Computed values

Compound	Space group	Case	Functional	Result
triclinic PdCrTe6	P-1	-	r2SCAN+rVV10	largest magnetic moment from the spin density integrated over an atomic sphere 2.79 μ_B
Ca2Co5C4	Fmmm	-	r2SCAN meta-GGA	net magnetic moment μ 0.07 μB/atom
monoclinic Ca6As2N	P2_1/c	-	r2SCAN+rVV10	Vzz at the As nucleus -5.95 ×10²¹ V/m²; asymmetry parameter of the electric field gradient at As 0.71; As NQCC (absolute value) 44.8 MHz; maximum arsenic nuclear quadrupole resonance (NQR) frequency 24.2 MHz; Vzz at the N nucleus -1.48 ×10²¹ V/m²; asymmetry parameter of the electric field gradient at N 0.63
rhombohedral AgPd6Se8	R-3	-	r2SCAN meta-GGA	optical absorption per unit volume of a small spherical particle in water between 400 and 700 nm 22 μm²/μm³; optical absorption per unit volume of a small spherical particle in water between 700 and 1350 nm 5.6 μm²/μm³
orthorhombic In3SnBr5	P2_12_12_1	-	r2SCAN+rVV10	C11 30.4 GPa; C12 18.7 GPa; C13 16.2 GPa; C22 25.7 GPa; C23 15.5 GPa; C33 32.2 GPa
monoclinic Li4GaCr3O8	P2/m	-	r2SCAN+U	enthalpy of formation -2.37 eV atom⁻¹
monoclinic LaMg3Ru	P2_1/m	-	r2SCAN meta-GGA	La 5d projected DOS at the Fermi level (states/eV per La atom) 0.73; La 4f projected DOS at the Fermi level (states/eV per La atom) 0.089; Ru 4d projected DOS at the Fermi level (states/eV per Ru atom) 0.68
trigonal CrFe2	P-3m1	-	r2SCAN meta-GGA	nearest-neighbour Cr–Cr distance 2.43 Å; nearest-neighbour Fe–Fe distance 2.43 Å
trigonal KTmSnCl6	P312	-	r2SCAN+rVV10 shifted to the HSE06 gap	long-wavelength refractive index 1.81; high-frequency dielectric constant 3.26; index of refraction n for 589 nm light 1.85; zero-frequency electronic birefringence Δn(0) 0.061; Δn(589 nm) 0.069; Abbe number Vd 23
CoNi2Ir	P2/m	-	r2SCAN meta-GGA	C46 -39.5 GPa
rhombohedral ordered AgMg0.5Hg0.5Cl3	R3	-	r2SCAN meta-GGA	enthalpy of formation -1.10 eV atom⁻¹
Pb2Cu2Cl7	C2/m	-	HSE06 hybrid DFT	calculated band gap 1.03 eV
TaMn2Co3	Cmmm	-	r2SCAN meta-GGA	worst-axis ρ0λ 31.5 ×10⁻¹⁶ Ω m²; current spin polarisation P 78 %
cubic Na3NbSe4	P-43m	-	r2SCAN+rVV10	Nb 4d orbital occupancy per atom 3.9; Se 4p orbital occupancy per atom 4.8; centre of gravity of the occupied Se 4p states with respect to the top of the valence band -1.10 eV
tetragonal La2RuPt3Ga4	P-4m2	-	r2SCAN meta-GGA	Fermi-level DOS including spin-orbit effects 0.47 per eV per atom
orthorhombic Li2CdSnSe4	Pna2_1	119Sn Mössbauer resonance	r2SCAN+rVV10	Sn isomer shift δ (vs. CaSnO3 or SnO2) 1.51 mm/s; Mössbauer quadrupole splitting of tin -0.09 mm/s; Vzz at the Sn nucleus 0.96 ×10²¹ V/m²; asymmetry parameter of the electric field gradient at Sn 0.86
hexagonal ordered TiPtIn0.5Al0.5	P-6m2	-	r2SCAN meta-GGA	avg. Bader vol. (Ti) 11.0 Å^3; avg. Bader vol. (Pt) 26.3 Å^3; avg. Bader vol. (In) 16.0 Å^3; avg. Bader vol. (Al) 8.0 Å^3
monoclinic Pr14C14Cl9	Pc	-	r2SCAN meta-GGA	Pr 5d orbital occupancy per atom 1.9; barycentre of the filled part of the Pr 5d band referenced to the Fermi energy -3.42 eV; C 2p orbital occupancy per atom 3.0; barycentre of the filled part of the C 2p band referenced to the Fermi energy -4.53 eV; Cl 3p orbital occupancy per atom 5.4; barycentre of the filled part of the Cl 3p band referenced to the Fermi energy -6.01 eV
tetragonal YCu8Ga4	I4/mmm	-	r2SCAN meta-GGA	reflectance (λ = 450 nm) 52 %; reflectance (λ = 550 nm) 61 %; reflectance (λ = 633 nm) 67 %; reflectance (λ = 650 nm) 69 %
triclinic Mn3O4F2	P1	-	HSE06 hybrid DFT	calculated band gap 1.42 eV
triclinic NiRe2O8·4H2O	P-1	-	r2SCAN+U+rVV10	net magnetic moment μ 0.09 μB/atom
triclinic Ta3NbAu	P-1	-	r2SCAN meta-GGA	imaginary part of the interband dielectric function at 0.5 eV 132; imaginary part of the interband dielectric function at 0.75 eV 87; imaginary part of the interband dielectric function at 1 eV 64; imaginary part of the interband dielectric function at 1.25 eV 46; imaginary part of the interband dielectric function at 1.5 eV 36; imaginary part of the interband dielectric function at 2 eV 23
triclinic Ca10InNb5O24	P1	-	r2SCAN meta-GGA	avg. Bader vol. (Ca) 11.6 Å^3; avg. Bader vol. (In) 11.5 Å^3; avg. Bader vol. (Nb) 9.0 Å^3; avg. Bader vol. (O) 14.0 Å^3
orthorhombic La3Mg2Pd2Si4	Immm	-	r2SCAN meta-GGA	real part ε1 of the complex permittivity for 633 nm light 5.4; optical dielectric constant (imaginary part, 633 nm) 19
monoclinic Zr3VTe8	C2/m	-	r2SCAN+rVV10	worst-axis ρ0λ 107 ×10⁻¹⁶ Ω m²; current spin polarisation P -49 %
Li3Ca3Bi2Sb	P-62m	-	r2SCAN+rVV10	calculated band gap 1.23 eV
monoclinic KCo2Se3	P2_1/m	-	r2SCAN meta-GGA	enthalpy of formation -0.58 eV atom⁻¹
hexagonal SrGa3	P6_3/mmc	-	r2SCAN meta-GGA	optical absorption per unit volume of a small spherical particle in water between 400 and 700 nm 12 μm²/μm³; optical absorption per unit volume of a small spherical particle in water between 700 and 1350 nm 5.9 μm²/μm³
monoclinic C13H9ClO4	P2_1	-	r2SCAN+rVV10	electron m* at 4° relative to the a axis 1.4 m₀; me*[010] 5.3 m₀; electron m* at 4° relative to the a–b plane normal 5.3 m₀
monoclinic FeNi2	C2/m	-	r2SCAN meta-GGA	Drude plasma frequency 6.43 eV; r.m.s. Fermi speed 4.76 ×10⁵ m/s; product of resistivity and mean free path 7.50 ×10⁻¹⁶ Ω m²; lowest plasma frequency ωp 5.63 eV; largest principal plasma frequency 7.62 eV; ρλ along the most favorable axis 4.34 ×10⁻¹⁶ Ω m²
Tl2Np3SnS8	R3m	-	r2SCAN+rVV10	net magnetic moment μ 0.00 μB/atom
monoclinic Na3NiPd3O8	C2/m	-	r2SCAN+U shifted to the HSE06 gap	calculated absorption edge offset above Eg 0.31 eV; direct-transition absorption onset at α = 10 × 10⁴ cm⁻¹ 2.52 eV; 589 nm absorption coefficient due to k-conserving transitions 0.66 per μm; photovoltaic efficiency limit of a 0.5 μm film from direct optical transitions 16.9 %